Calculated properties

## PbHgS2 [P3m1]
r2SCAN+rVV10 results
mean electron mass: 0.21 electron masses

## rhombohedral Sc2InAl2N5 [R-3m], -2.4% biaxial strain in the (11-20) plane
GGA-PBE results
remark: doubtful
mean electron mass: 0.42 electron masses

## trigonal ZrHf2S4Se2 [P3m1], -1% biaxial strain in the (0001) plane
r2SCAN+rVV10 results
mean electron mass: 0.50 electron masses

## tetragonal WS3 [P-42_1m], at 1.5 GPa
LAK results
mean electron mass: 1.21 electron masses

## trigonal Lu2InGaO6 [P-3m1]
GGA-PBEsol results
mean electron mass: 0.24 electron masses

## antifluorite Be2C, -2.25% uniaxial strain along [111], other dimensions held
GGA-PBE results
mean electron mass: 0.30 electron masses

## trigonal BiI3 [P-3], +1.2% biaxial strain in the (0001) plane
PBE+D3(BJ) results
mean electron mass: 0.55 electron masses

## W2Mo2STe7 [Pm], -1% uniaxial strain along [100]
LDA results
remark: doubtful
mean electron mass: 0.53 electron masses

## 3R-MoSSe [R3m], +2% uniaxial strain along [11-20]
GFN1-xTB (tight binding) results
remark: doubtful
mean electron mass: 0.89 electron masses

## triclinic H2ZnSO5 [P-1], -2.4% biaxial strain in the (100) plane
mBJ results
remark: doubtful: the differences between the cells may be largely numerical noise or rounding
mean electron mass: 0.56 electron masses

## orthorhombic Ga5AlP3As3 [Pmm2], -2% uniaxial strain along [001]
GGA-PBEsol results
mean electron mass: 0.30 electron masses

## trigonal ScSnGeSbSe5 [P3m1], +2% biaxial strain in the (0001) plane
r²SCAN results
mean electron mass: 0.34 electron masses

## tetragonal BaGa2ZrO6 [P4/mmm], on the lattice of BaAl2ZrO6
r²SCAN results
mean electron mass: 0.63 electron masses

## orthorhombic AlB6N7 [Fmm2], at 2 GPa
r2SCAN+D3(BJ) results
mean electron mass: 0.49 electron masses

## trigonal Zn2SSe [P3m1]
r²SCAN results
mean electron mass: 0.16 electron masses

## tetragonal BaSrH4 [P4/mmm]
LDA results
remark: doubtful: the gap is so narrow that the bands may be inverted
mean electron mass: 0.39 electron masses

## tetragonal YTaO4 [P-4m2]
GGA-PBEsol results
remark: doubtful
mean electron mass: 0.66 electron masses

## monoclinic Sr2PtSO6 [C2/m]
GGA-PBE results
mean electron mass: 0.82 electron masses

## orthorhombic CaPbZr2O6 [Pmm2]
LDA results
remark: doubtful
mean electron mass: 0.90 electron masses

## orthorhombic LiAgH2O2 [Pma2]
GGA-PBEsol results
mean electron mass: 1.08 electron masses

## HfTi3O8 [Cm], +2% biaxial strain in the (100) plane, other dimensions held
GFN1-xTB (tight binding) results
mean electron mass: 3.02 electron masses

## CsAu [Pm-3m]
LDA results
mean electron mass: 0.18 electron masses

## monoclinic AlCl3 [C2/m]
PBE+D3(BJ) results
mean electron mass: 1.08 electron masses

## tetragonal CaAu2O4 [I4_1/a]
GGA-PBE results
mean electron mass: 2.77 electron masses